Al2CS (space group R3m, #160), uniaxially strained by +1% along [11-20]
functional: GGA-PBE
remark: without LO-TO splitting
top optical phonon: 717 cm⁻¹

ZrNbCN (space group R3m, #160), (0001) in-plane biaxial strain of +2%
functional: GGA-PBEsol
volume: 11.8 Å³ per atom